DFT results

| crystal | space group | case | method | remark | result | experiment |
|---|---|---|---|---|---|---|
| (100) Al1 In1 Se2 surface | #140 | 12.2 Å thick film | SG4 | doubtful | density of states within about 0.2 eV of the Fermi level 0.130 states/eV per atom | - |
| Se2 Si1 | #12 | - | HSE06+D3 | - | theoretical widest gap near the Fermi level 2.963 eV; theoretical gap between filled and empty levels 2.963 eV | Se2 Si1 (phase not stated): band gap = 2.4 eV |
| Al2 Ge2 O7 | #11 | Al(Ge)× center (site 1 of 2), 44 atoms per supercell | PBEsol | - | theoretical widest gap near the Fermi level 2.533 eV; theoretical gap between filled and empty levels 0.420 eV | - |
| (010) Cr2 Sc1 Te4 surface | #12 | 9.9 Å thick film | HSE12s | doubtful: it includes the strain energy of another functional's geometry | surface energy 0.52 J/m² | - |
| La1 Pt8 Sr3 | #8 | La(Sr)× center (next to 1 La, 12 Pt and 3 Sr), 36-site supercell, all Δμ = 0 relative to the elemental phases | PBEsol | - | defect formation energy -0.72 eV | - |
| (001) Al1 Fe2 surface | #141 | 22.3 Å thick film | r2SCAN | - | surface energy 1.83 J/m² | - |
| Ta1 Ti1 W14 | #65 | Va(W)× center (site 5 of 6), 32 atoms per supercell | PBEsol | - | density of states within about 0.4 eV of the Fermi level 0.551 states/eV per atom | - |
| (110) Ge2 Mo1 Si2 W1 surface | #123 | 6.9 Å thick film | PBEsol | - | surface energy 2.21 J/m² | - |
| As4 Ga5 Sb1 | #119 | - | SevenNet-0 (machine-learned potential) | - | bulk modulus 52 GPa | - |
| Mg2InPN4 | Pmn21 | Ge substituting for In, 1 in 8 | HSE06 | - | substitution energy 1.27 eV | - |
| Ba1 O2 Pb1 | #26 | - | rev-vdW-DF2 | - | energy of formation -2.06 eV per atom | - |
| (100) Mo1 Nb6 Ru1 surface | #139 | 11.3 Å thick film | LDA | doubtful: it includes the strain energy of another functional's geometry | surface energy 2.89 J/m² | - |